crystal  symmetry  system  theory  remark  result
orthorhombic Zn2PbSiAs4  Fmm2, No. 42  -  DFT (r2SCAN)  -  theoretical band gap Eg 0.00 eV
(101)-oriented tetragonal CoIn2 surface  I4/mcm, No. 140  thickness t = 4.2 Å  hybrid DFT (HSE06)  -  theoretical direct gap Eg,dir 0.339 eV
Co3Ga2  P4/mmm  (110) surface, 5.9 Å film  DFT (PBEsol)  -  surface energy γ 1.89 J/m^2
4H-ZnS  P6_3mc, No. 186  Ge atom occupying a S lattice site (site 1 of 2), 1 of 16 replaced  DFT (r2SCAN)  doubtful: the moment doesn't fit the electron count, so bands are partly filled on this k-mesh  net μ_spin per cell 0.875 Bohr magnetons; largest atomic spin magnetic moment 0.216 Bohr magnetons
cubic Cr3Ge  Pm-3n, No. 223  Al atom occupying a Ge lattice site, 1 of 8 replaced  DFT (r2SCAN)  -  substitutional energy 0.07 eV
tetragonal RhPt2Ni2Al5  P4/mmm, No. 123  -  DFT (PBEsol)  -  theoretical band gap Eg 0.00 eV
monoclinic Ca3Mg7Zn2  C2/m, No. 12  -  BEEF-vdW  -  DOS within ~0.4 eV of EF 0.599 states/eV per atom
rhombohedral Ti2Co3Ni  R-3m, No. 166  Sc atom occupying a Ti lattice site, 1 of 8 replaced  hybrid DFT (HSE06)  doubtful: the cells may be in different spin or electronic states, so their differences needn't come from the stated change  DOS within ~0.4 eV of EF 0.526 states/eV per atom
ordered SnS1.5Se0.5  -  isolated sheet  HISS  -  theoretical width of the largest electronic gap close to EF 2.333 eV; theoretical electronic gap between occupied and empty levels 2.333 eV
ZrSn2Se6  -  P atom occupying a Se lattice site in a sheet, 1 of 24 replaced  hybrid DFT (HSE06)  -  WF 5.96 eV
monoclinic Zr2N2O  C2/m, No. 12  -  MACE-MPA-0+D3(BJ) (machine-learned potential)  -  heat of formation -2.14 eV atom⁻¹
rhombohedral Co2Pt2Ni3  R-3m, No. 166  -  DFT (PBEsol)  -  volume per atom 12.1 Å^3/atom
(001)-oriented monoclinic FeAs4 surface  C2/m, No. 12  thickness t = 9.3 Å  rev-vdW-DF2  doubtful: it includes the strain energy of another functional's geometry  surface energy γ 1.30 J/m^2
monoclinic TaWS2Se2  Pm, No. 6  Cl atom occupying a Se lattice site (site 1 of 4), 1 of 8 replaced  DFT-LDA  -  DOS within ~0.4 eV of EF 0.382 states/eV per atom
YbPb3  -  (111) thin film, ca. 8 Å thick, outermost lead exchanged for indium  DFT (PBEsol)  doubtful: the average over energy may be far from the value at the Fermi level itself, and can even change the other way  DOS within ~0.2 eV of EF 1.183 states/eV per atom
tetragonal In2GaAlSb4  P-4m2, No. 115  Cd atom occupying an In lattice site (site 2 of 3), 1 of 8 replaced  hybrid DFT (HSE06)  -  theoretical width of the largest electronic gap close to EF 0.512 eV; theoretical electronic gap between occupied and empty levels 0.000 eV